Simulation summary

Task: estimate the r2SCAN+rVV10 result for a single Ru adatom on Mo(110) with Ag in a quarter of its top layer (remark: the added element's arrangement is assumed).
Answer: minimum adatom–Mo distance at the TS of the lowest-barrier hop 2.16 Å, Δz from the clean surface's topmost atom, at the saddle point of the hop with the lowest activation energy 1.51 Å, q_Bader at the saddle point of the easiest hop -0.31 e and abs(m_s) of the adatom from Hirshfeld partitioning, saddle point of the lowest-barrier hop 0.58 μB

Task: estimate the r2SCAN+rVV10 result for a single Mo adatom on a pseudomorphic Mo overlayer one atomic layer thick on Ta(110) (remark: the added element's arrangement is assumed).
Answer: minimum adatom–Mo distance in the ground-state adsorption geometry 2.32 Å, vertical adatom height in the most favourable adsorption site, referenced to the clean surface's outermost atom 1.69 Å, atoms-in-molecules (AIM) charge at the lowest-energy site -0.16 e and abs(μ_spin) on the adatom (Hirshfeld, lowest site) 0.00 μB